rev-vdW-DF2//r²SCAN+rVV10 gives an inhibitor layer of (dimethylamino)dimethyl(3,3,3-trifluoropropyl)silane (bound by SiMe2(C2H4CF3)(NMe2) → SiC7H15NF3* + ½ H2) on pristine (100) surface of TiN (1.78 nm² cell) (remark: r2SCAN+rVV10 missed its lab check on layers' densities and losses; this layer may not form) a maximum coverage before sites run out or added molecules gain over 0.5 eV less than the first of 1.7 molecules per nm².